Computed values

The recoil ejection of GeH2SiF3 from the surface of Si<sub>0.5</sub>Ge<sub>0.5</sub>(100)-(2×1):H surface (initially one H per dimer atom) with HF added at a coverage of 4.9 nm⁻² (4.507 eV center-of-mass recoil of GeH<sub>2</sub>SiF<sub>3</sub> along the outward normal, with its Ge atom 1.66 Å below the highest atom and 1 Ge-Si bond to the substrate, cell area 1.22 nm², T = 0 K, one trajectory) was studied in r²SCAN molecular dynamics (remark: may be off, as the trajectory didn't conserve energy well), where its greatest force pulling the GeH2SiF3 back equals 1.90 eV/Å, its rise of the GeH2SiF3 at the greatest force equals 1.06 Å, its angle of its flight from the normal (as the GeH2SiF3 comes clear) equals 48 degrees, its kinetic energy of its lateral motion (as the GeH2SiF3 comes clear) equals 0.40 eV, its kinetic energy of its rotation and vibration (as the GeH2SiF3 comes clear) equals 0.22 eV and its kinetic energy of the slab (as the GeH2SiF3 comes clear) equals 0.47 eV.